First-principles data

Be replacing C in 4H-SiC (polytype 4H, site C(k), defect charge +4, Be relaxed off-site (akin to interstitial + adjacent vacancy), defect density 1e20 cm^-3, scattering by free carriers excluded, direction-averaged) was studied in r2SCAN + T-matrix and Boltzmann transport (remark: this method missed its lab check on dopants that give free carriers; the defect's scattering is probably a little low), where its phonon thermal conductivity at 300 K with mean free paths limited to 20 nm by boundary scattering equals 22.7 W/(m·K), its phonon thermal conductivity at 300 K with mean free paths limited to 100 nm by boundary scattering equals 45.3 W/(m·K) and its phonon thermal conductivity at 300 K with mean free paths limited to 1000 nm by boundary scattering equals 83.3 W/(m·K).
Within RPBE + defect scattering theory, Ti replacing Cu in CuAl (#12) (Cu(4i) site with d_NN = 2.38 Å (to Al), cell angle β = 125°) (remark: not checked against measurements) is found to have a direction-averaged residual resistivity per atomic percent in the dilute limit of 34.9 μΩ cm per at.%.